Simulation summary

## step in which adsorbed ScCl₃ and adsorbed AlH₂ react to give adsorbed AlH₂Cl and adsorbed ScCl₂ on Al/Sc-terminated Al₃Sc(111)
rev-vdW-DF2 results
remark: the saddle is only one stage's, and another may be higher; DFT didn't follow the whole path
Sc-Cl bond length in the transition state (breaking bond): 2.62 Å
Cl-Al separation at the saddle point for the nascent bond: 2.94 Å
transition-state imaginary-mode wavenumber with immobile slab atoms, sign dropped: 83 cm^-1
q_ads(TS), net Bader charge: -0.52 e
zero-point energy correction to the forward activation energy: 0.00 eV